First-principles data

Q: What does HISS give for Ge on Si's site near the interface of SiO2 on Si0.75Ge0.25(110) strained to Si (2.0 Å into the amorphous SiO2 from interface 1, at a site bonded to 4 O, Fermi level at the VBM of Si0.75Ge0.25, against Ge and Si) (remark: one site in one model; not checked against measurements)?
A: The formation energy of the 0 charge state is 3.70 eV.

Q: What does HSE06 give for O at an interstitial site in amorphous In-Ga-Zn oxide (In:Ga:Zn = 4:2:3 at. ratio) (at a site where it rests at charge 0 as a peroxide ion, with O bonded to Zn at 1.91 Å, In at 2.18 Å, and O bonded to In at 2.22 Å, In at 2.28 Å, In at 2.31 Å, Fermi level at the conduction band minimum, against ½O2) (remark: a learned potential made the glass; not checked against measurements, and a related check on crystals missed; a single hole may be bound too weakly; one site in one model; a lower form of another sort isn't counted)?
A: The energy required to form the defect in charge state -1 is 0.29 eV.

Task: estimate the rev-vdW-DF2 result for CHOH/Ir(111) with 1.2 EtCp nm⁻² preadsorbed (1.61 nm² cell) (remark: this method missed its lab check on clean surfaces).
Answer: formation energy relative to CH$_{4}$(g), H$_{2}$O(g) and H$_{2}$(g) 1.05 eV

Q: What does rev-vdW-DF2 give for the C(CC)CCHCHCH ring adsorbed on Al/Ru-terminated RuAl(110) (remark: this method missed its lab check)?
A: The formation energy (reference species: CH$_{4}$(g), H$_{2}$(g)) is 7.97 eV.

Q: What does optB88-vdW//rev-vdW-DF2 give for CH$_{2}$CC on the (101) face of Al/Cu-terminated θ-CuAl$_{2}$ (remark: the same calculation in rev-vdW-DF2 missed its lab check)?
A: The formation energy (reference species: CH$_{4}$(g), H$_{2}$(g)) is 4.17 eV.

Task: estimate the r²SCAN result for an interstitial H atom near the interface of a GeO$_{2}$ layer on Ge(001) (0.3 Å into the amorphous GeO2 from interface 1, bonded to 1 O at charge +1, bonded to 1 Ge at charge -1, Fermi level at the VBM of Ge, against H2 molecules) (remark: one site in one model; includes a wider rearrangement of the stack; not checked against measurements).
Answer: formation energy of the -1 charge state 0.86 eV

Task: estimate the optB88-vdW//rev-vdW-DF2 result for adsorbed HCO on Rh(211) (cyclopentadienyl precoverage 1.7 nm⁻²) (1.78 nm² cell) (remark: the same calculation in rev-vdW-DF2 missed its lab check on clean surfaces; the search may have missed a lower arrangement of the layer).
Answer: formation energy relative to CH$_{4}$(g), H$_{2}$O(g) and H$_{2}$(g) 0.92 eV

Task: estimate the HSE06 result for near-interface oxygen vacancy in a-SiO$_{2}$/a-InGaZnO$_{4}$ (5.6 Å into the amorphous SiO2 from interface 1, at a site bonded to 2 Si, Fermi level at the VBM of amorphous InGaZnO4, against O2 molecules) (remark: one site in one model; a lower state of another sort isn't counted; not converged with the cell's size; not checked against measurements).
Answer: formation energy of the +2 charge state -1.60 eV

Q: What does rev-vdW-DF2 give for CH$_{3}$N(C)CH$_{2}$C(CH$_{3}$)O/Ni(111) (remark: this method missed its lab check)?
A: The formation energy (gas-phase reference states: CH$_{4}$, NH$_{3}$, H$_{2}$O, H$_{2}$) is 4.76 eV.

Task: estimate the RPBE//rev-vdW-DF2 result for CH$_{3}$CH$_{2}$CH adsorbed on Al-terminated D023-ZrAl$_{3}$(110) (remark: the same calculation in rev-vdW-DF2 missed its lab check).
Answer: formation energy (reference species: CH$_{4}$(g), H$_{2}$(g)) 2.45 eV

Task: estimate the HSE06 result for In on Al's site near the interface of Al2O3 on As-terminated In0.5Ga0.5As(001) (5.1 Å into the amorphous Al2O3 from interface 1, the upper As-terminated (001) face of In0.5Ga0.5As against Al2O3, at a site bonded to 5 O, Fermi level at the VBM of In0.5Ga0.5As, against tetragonal In and fcc Al) (remark: one site in one model; not converged with the cell's size; a hybrid's energy for a metal is a doubtful reference; not checked against measurements).
Answer: formation energy of the 0 charge state 4.22 eV

Q: What does optB88-vdW//rev-vdW-DF2 give for SiHCl$_{2}$ on NiSi(111), Ni/Si-terminated, precovered with EtCp at 1.9 nm⁻² (1.54 nm² cell) (remark: the same calculation in rev-vdW-DF2 missed its lab check on clean surfaces)?
A: The formation energy relative to HCl(g), SiH$_{4}$(g) and H$_{2}$(g) is -2.93 eV.

Q: What does optB88-vdW//rev-vdW-DF2 give for H adatom on Mo(321) already carrying 1.2 C$_{6}$H$_{6}$ species/nm² (1.67 nm² cell) (remark: the same calculation in rev-vdW-DF2 missed its lab check on clean surfaces)?
A: The formation energy with H$_{2}$(g) as the reference state is -0.80 eV.

Q: What does r²SCAN give for interstitial molecular O$_{2}$ in amorphous gallium zinc oxide (Ga:Zn = 1:1) (at a site beside a void where it rests at charge 0 as a triplet O2 molecule, with O bonded to Zn at 2.33 Å, and O bonded to no metal, Fermi level at the conduction band minimum, against O2 gas) (remark: a learned potential made the glass; not checked against measurements, and a related check on crystals missed; without dispersion; one site in one model; includes a lasting rearrangement of the glass)?
A: The energy required to form the defect in charge state -2 is -1.32 eV.

Q: What does r²SCAN give for V_Ga near the interface of SiO$_{2}$ on the polar faces of GaN (0.6 Å into the GaN from interface 1, the Ga face, (0001), of GaN against SiO2, at a site bonded to 3 N + 1 O, Fermi level at the VBM of GaN, against α-Ga) (remark: one site in one model; includes a wider rearrangement of the stack; the carrier is trapped on other atoms nearby; not checked against measurements)?
A: The formation energy of the +2 charge state is 3.64 eV and the formation energy of the 0 charge state is 7.17 eV.

Q: What does optB88-vdW//rev-vdW-DF2 give for CH$_{3}$CCH$_{2}$N(CH$_{3}$)CH$_{3}$* on Al-terminated NiAl(100) (remark: the same calculation in rev-vdW-DF2 missed its lab check)?
A: The formation energy relative to CH$_{4}$(g), NH$_{3}$(g) and H$_{2}$(g) is 2.70 eV.

Task: estimate the RPBE//rev-vdW-DF2 result for SiH3 adsorbed on Si-terminated CoSi2(111) precovered with 3.4 (EtCp) per nm² (1.49 nm² cell) (remark: the same calculation in rev-vdW-DF2 missed its lab check on clean surfaces; the surface itself rearranges; the layer has a lower arrangement that the search missed).
Answer: formation energy (reference species: SiH$_{4}$(g), H$_{2}$(g)) -0.97 eV

Q: What does r²SCAN give for O interstitial close to the SiO$_{2}$/Si(001) interface, 1.5% biaxially compressed (0.1 Å into the Si from interface 1, bonded to 2 Si at charge 0, bonded to 2 Si at charge -2, Fermi level at the VBM of Si, against O2 molecules) (remark: one site in one model; its rebonding leaves an atom further out short of a bond; not checked against measurements)?
A: The formation energy of the -1 charge state is -0.83 eV and the formation energy of the -2 charge state is -0.16 eV.

Task: estimate the HISS result for Si on Ga's site near the interface of amorphous Al2O3 on amorphous InGaZnO4 (0.3 Å into the amorphous InGaZnO4 from interface 2, at a site bonded to 5 O, Fermi level at the VBM of amorphous InGaZnO4, against Si and α-Ga) (remark: one site in one model; not converged with the cell's size; an unsure charge correction; a hybrid's energy for a metal is a doubtful reference; not checked against measurements).
Answer: formation energy of the +3 charge state -8.81 eV

Task: estimate the r²SCAN result for a vacant Si site near the boundary between Si$_{4}$O$_{5}$N$_{2}$ and a Si(001) substrate (1.0 Å into the Si from interface 1, at a site bonded to 1 O + 3 Si, Fermi level at the VBM of Si, against Si) (remark: one site in one model; not checked against measurements).
Answer: formation energy of the +1 charge state 2.78 eV and formation energy of the 0 charge state 2.95 eV

Task: estimate the optB88-vdW//rev-vdW-DF2 result for CH2CHC adsorbed on Al/Cu-terminated η2-CuAl(001) (axes b < c < a) (remark: the same calculation in rev-vdW-DF2 missed its lab check).
Answer: formation energy (reference species: CH$_{4}$(g), H$_{2}$(g)) 3.57 eV

Task: estimate the RPBE//rev-vdW-DF2 result for CoCl on Co/Si-terminated CoSi(100) with 6.8 preadsorbed CH$_{3}$ per nm² (1.17 nm² cell) (remark: the same calculation in rev-vdW-DF2 missed its lab check on clean surfaces; the layer rearranges into a higher form than its reference, and a lower one may exist).
Answer: formation energy, ΔE$_{form}$, using solid Co, HCl gas and H$_{2}$ gas as references -0.09 eV and adsorption energy penalty vs. the clean surface (positive = weaker binding) 0.50 eV

Q: What does r2SCAN+rVV10//rev-vdW-DF2 give for CHOH adsorbed on Ru(10-15) precovered with 8.9 O per nm² (1.35 nm² cell) (remark: the same calculation in rev-vdW-DF2 missed its lab check on clean surfaces; the search may have missed a lower arrangement of the layer)?
A: The formation energy relative to CH$_{4}$(g), H$_{2}$O(g) and H$_{2}$(g) is 1.40 eV and the adsorption energy penalty vs. the clean surface (positive = weaker binding) is 0.49 eV.

Q: What does HISS give for a vacant In site close to the coherent, pseudomorphic In$_{0.5}$Ga$_{0.5}$As/InP(001) interface (0.8 Å into the InP from interface 1, at a site bonded to 2 As + 2 P, Fermi level at the VBM of In0.5Ga0.5As, against tetragonal In) (remark: one site in one model; the defect moves or rebonds away from this site; a hybrid's energy for a metal is a doubtful reference; not checked against measurements)?
A: The formation energy of the +3 charge state is 3.14 eV, the formation energy of the +2 charge state is 3.55 eV and the formation energy of the 0 charge state is 4.39 eV.

Q: What does HISS give for a near-interface In_Al defect in a-Al$_{2}$O$_{3}$/In$_{2}$O$_{3}$(001) (bixbyite) (1.4 Å into the amorphous Al2O3 from interface 1, at a site bonded to 4 O, Fermi level at the VBM of bixbyite In2O3, against tetragonal In and fcc Al) (remark: one site in one model; not converged with the cell's size; a hybrid's energy for a metal is a doubtful reference; not checked against measurements)?
A: The formation energy of the 0 charge state is 4.15 eV.

Task: estimate the r²SCAN result for vacant O site near the boundary between HfO$_{2}$ and GaN(0001) (1.5 Å into the amorphous HfO2 from interface 2, the N face, (000-1), of GaN against HfO2, at a site bonded to 3 Hf, Fermi level at the VBM of GaN, against O2 molecules) (remark: one site in one model; the defect moves or rebonds away from this site; not checked against measurements).
Answer: formation energy of the 0 charge state 6.03 eV

Task: estimate the r²SCAN result for an O vacancy near the a-Al$_{2}$O$_{3}$/ZnO(11$\bar{2}$0) interface (3.9 Å into the ZnO from interface 2, at a site bonded to 4 Zn, Fermi level at the VBM of ZnO, against O2 molecules) (remark: one site in one model; not checked against measurements).
Answer: formation energy of the +2 charge state 2.72 eV, formation energy of the +1 charge state 3.67 eV and formation energy of the 0 charge state 4.10 eV

Task: estimate the HSE06 result for Ga on Si's site near the interface of Si3N4 on the polar faces of GaN (5.6 Å into the amorphous Si3N4 from interface 1, the Ga face, (0001), of GaN against Si3N4, at a site bonded to 4 N, Fermi level at the VBM of GaN, against α-Ga and Si) (remark: one site in one model; a hybrid's energy for a metal is a doubtful reference; not checked against measurements).
Answer: formation energy of the 0 charge state 1.93 eV and formation energy of the -1 charge state 3.44 eV

Task: estimate the r²SCAN result for interstitial O near the SiO$_{2}$/4H-SiC interfaces on both polar faces (0.3 Å into the 4H-SiC from interface 1, the Si face, (0001), of 4H-SiC against SiO2, bonded to 1 C + 1 Si at charge 0, bonded to 2 Si at charge -2, Fermi level at the VBM of 4H-SiC, against O2 molecules) (remark: one site in one model; the defect moves or rebonds away from this site; its depth differs with its charge; not checked against measurements).
Answer: formation energy of the -2 charge state 2.96 eV

Task: estimate the r2SCAN+rVV10 result for the S_O substitutional defect near the interface of amorphous HfO$_{2}$ on 1L MoS$_{2}$ (0.9 Å into the amorphous HfO2 from interface 2, at a site bonded to 3 Hf, Fermi level at the VBM of monolayer MoS2, against orthorhombic S8 and O2 molecules) (remark: one site in one model; includes a wider rearrangement of the stack; not checked against measurements).
Answer: formation energy of the +1 charge state 1.90 eV

Task: estimate the RPBE on r2SCAN geometries result for neutral V$_\text{Pd}$ in palladium silicide (Pd$_{2}$Si) (P$\bar{6}$2m) (remark: not checked against measurements).
Answer: formation energy referenced to bulk Pd 1.44 eV

Q: What does rev-vdW-DF2 give for SiHCl$_{2}$ on silicon-terminated tetragonal MoSi$_{2}$(112) with a pre-existing (CH$_{3}$)$_{3}$CN coverage of 2.4 per nm² (1.65 nm² cell) (remark: this method missed its lab check on clean surfaces; the layer rearranges into a higher form than its reference, and a lower one may exist)?
A: The formation energy relative to HCl(g), SiH$_{4}$(g) and H$_{2}$(g) is -2.10 eV.